Within r2SCAN, As2O8ScY (I-4m2) is found to have a root-mean-square displacement of Y along one axis at 298 K of 0.063 Å, a root-mean-square displacement of Sc along one axis at 298 K of 0.073 Å, a root-mean-square displacement of As along one axis at 298 K of 0.062 Å and a root-mean-square displacement of O along one axis at 298 K of 0.091 Å.

Bi5Co5Nb4 (I-4) was studied in r2SCAN, where its root-mean-square displacement of Nb along one axis at 298 K equals 0.064 Å, its root-mean-square displacement of Co along one axis at 298 K equals 0.067 Å and its root-mean-square displacement of Bi along one axis at 298 K equals 0.069 Å.

ordered Ga0.25Al0.75N (Cm) was studied in r2SCAN, where its root-mean-square displacement of Ga along one axis at 298 K equals 0.056 Å, its root-mean-square displacement of Al along one axis at 298 K equals 0.056 Å and its root-mean-square displacement of N along one axis at 298 K equals 0.059 Å.

Ca3F3S (R-3) was studied in r2SCAN, where its root-mean-square displacement of Ca along one axis at 298 K equals 0.090 Å, its root-mean-square displacement of S along one axis at 298 K equals 0.086 Å and its root-mean-square displacement of F along one axis at 298 K equals 0.104 Å.

Within r2SCAN, Nd4O7Se3Si2 (I41/amd) is found to have a root-mean-square displacement of Nd along one axis at 298 K of 0.077 Å, a root-mean-square displacement of Si along one axis at 298 K of 0.067 Å, a root-mean-square displacement of O along one axis at 298 K of 0.089 Å and a root-mean-square displacement of Se along one axis at 298 K of 0.097 Å.

marcasite FeTe2 (Pnnm) was studied in r2SCAN, where its root-mean-square displacement of Fe along one axis at 298 K equals 0.061 Å and its root-mean-square displacement of Te along one axis at 298 K equals 0.063 Å.

Within r²SCAN+rVV10, RbYTe2 (P63/mmc) is found to have a root-mean-square displacement of Rb along one axis at 298 K of 0.138 Å, a root-mean-square displacement of Y along one axis at 298 K of 0.103 Å and a root-mean-square displacement of Te along one axis at 298 K of 0.104 Å.

Within r2SCAN, actinium oxychloride (P4/nmm) is found to have a root-mean-square displacement of Ac along one axis at 298 K of 0.075 Å, a root-mean-square displacement of O along one axis at 298 K of 0.086 Å and a root-mean-square displacement of Cl along one axis at 298 K of 0.112 Å.

LiLa2NbO6 (P21/c) was studied in r2SCAN, where its root-mean-square displacement of Li along one axis at 298 K equals 0.134 Å, its root-mean-square displacement of La along one axis at 298 K equals 0.083 Å, its root-mean-square displacement of Nb along one axis at 298 K equals 0.070 Å and its root-mean-square displacement of O along one axis at 298 K equals 0.092 Å.

Within r2SCAN, BaLa2O5Pd (P4/mbm) is found to have a root-mean-square displacement of Ba along one axis at 298 K of 0.102 Å, a root-mean-square displacement of La along one axis at 298 K of 0.070 Å, a root-mean-square displacement of Pd along one axis at 298 K of 0.065 Å and a root-mean-square displacement of O along one axis at 298 K of 0.100 Å.

Within r²SCAN+rVV10, CuRb2S4Ta (Fddd) is found to have a root-mean-square displacement of Rb along one axis at 298 K of 0.157 Å, a root-mean-square displacement of Cu along one axis at 298 K of 0.143 Å, a root-mean-square displacement of Ta along one axis at 298 K of 0.109 Å and a root-mean-square displacement of S along one axis at 298 K of 0.140 Å.

Within r2SCAN, CuGe4Zr2 (Cmcm) is found to have a root-mean-square displacement of Zr along one axis at 298 K of 0.062 Å, a root-mean-square displacement of Cu along one axis at 298 K of 0.082 Å and a root-mean-square displacement of Ge along one axis at 298 K of 0.073 Å.

CrSnMoO6 (P42nm) was studied in r²SCAN+U, where its root-mean-square displacement of Cr along one axis at 298 K equals 0.053 Å, its root-mean-square displacement of Sn along one axis at 298 K equals 0.054 Å, its root-mean-square displacement of Mo along one axis at 298 K equals 0.051 Å and its root-mean-square displacement of O along one axis at 298 K equals 0.069 Å.

Within r2SCAN, CuGaHg2S4 (I-4) is found to have a root-mean-square displacement of Cu along one axis at 298 K of 0.131 Å, a root-mean-square displacement of Hg along one axis at 298 K of 0.155 Å, a root-mean-square displacement of Ga along one axis at 298 K of 0.099 Å and a root-mean-square displacement of S along one axis at 298 K of 0.106 Å.

Within r2SCAN, KNaLaTaO5 (P4/nmm) is found to have a root-mean-square displacement of K along one axis at 298 K of 0.162 Å, a root-mean-square displacement of Na along one axis at 298 K of 0.096 Å, a root-mean-square displacement of La along one axis at 298 K of 0.074 Å, a root-mean-square displacement of Ta along one axis at 298 K of 0.069 Å and a root-mean-square displacement of O along one axis at 298 K of 0.100 Å.

Within r2SCAN, alpha-Sm2S3 (Pnma) is found to have a root-mean-square displacement of Sm along one axis at 298 K of 0.080 Å and a root-mean-square displacement of S along one axis at 298 K of 0.084 Å.